First-principles data

Crystal & Symmetry & Case & Method & Remark & Result \\
\hline
Ti3TaCu3 & R3m & - & SevenNet-0 (machine-learned potential) & without LO-TO splitting & highest-frequency Γ mode without LO–TO splitting 248 cm⁻¹ \\
orthorhombic NiSbO$_{2}$ & No. 20 & ferromagnetic (100) sheets with alternating magnetization & DFT (PBEsol) & - & electronic density of states near the Fermi level (within about 0.4 eV) 0.255 states/eV per atom; maximum local spin moment 0.853 μ_B; relative energy E$_{rel}$ (FM-initialized state taken as zero) 12.54 meV per Ni atom \\